Simulation summary

SiC [P63/mmc] by GGA-PBEsol => DOS near E$_{F}$ (about ±0.2 eV) 0.123 states/eV per atom, energy relative to the Cm phase 443.7 meV per atom